Simulation summary

TaWMoSi6 (Fmm2) by r2SCAN => lattice constant a 4.568 Å, lattice constant b 7.912 Å, lattice constant c 13.70 Å, density 8.444 g/cm³, mean distance to the nearest neighbour 2.617 Å
HgGa4P4S (R3m) by GAM => volume 22 Å³ per atom
cuprite (dicopper oxide) by PBEsol+U => calculated band gap 0.8 eV [experimental value: band gap = 2.2 eV (cuprite)]
Cd2MgSeTe2 (P3m1) by PBEsol => calculated band gap 0.5 eV
In5N3As2 (R-3m) by PBEsol => energy of formation 0.2 eV per atom
SnPt2Se6 (P-3m1), +1% biaxial strain in the (0001) plane by r2SCAN+D3(BJ) => strain normal to the (0001) plane -1.717 %
ordered Na3AlAs1.5P0.5 (Cm) by PBEsol (remark: without LO-TO splitting) => top optical phonon 380 cm⁻¹
BiVO4 (I41/amd), on the lattice of YVO4 by DD-r2SCANH => calculated band gap 3.7 eV